Ba2AuIn3Al4 [P-4m2, No. 115] by DFT (r2SCAN) -> closest Au–Al contact distance 2.73 Å, closest In–Al contact distance 2.73 Å, closest Ba–In contact distance 3.59 Å